First-principles data

Compound	Case	Method	Remark	Result
amorphous SiO2 surface bearing 4.1 OH groups per nm²	reaction O-H* + Ta(NtBu)(NMe2)3 → O-Ta(NtBu)(NMe2)2* + HNMe2 (Ta(NtBu)(NMe2)3 = (tert-butylimido)tris(dimethylamido)tantalum), 1.45 nm² cell	HSE06-D3(BJ)//r2SCAN+rVV10	r2SCAN+rVV10 missed its lab check on barriers; a lower path may exist; one patch of a glass that a learned potential made; the saddle may be that of another motion; the slab has a lower form	surface reaction barrier starting from the adsorbed state 0.13 eV; transition-state energy relative to the separated reactants -1.39 eV
Si(100)-(2×1), with one Cl on each dimer atom	etch step (*Si)2(*SiCl)SiCl + HCl(g) → (*Si)(*SiCl)SiCl2 + *SiH (HCl breaking the Si-Si back bond; biaxially strained by -2%), 1.14 nm² cell	HSE06-D3(BJ)//r2SCAN+rVV10	r2SCAN+rVV10 missed its lab check on barriers; a higher saddle may lie on the way; a lower path may exist	E_act (adsorbed reactants → TS) 1.89 eV; transition-state energy relative to the separated reactants 1.73 eV; energy barrier for the reverse reaction 1.38 eV; overall activation barrier ΔE‡ (largest uphill difference between any state and a subsequent one) 1.89 eV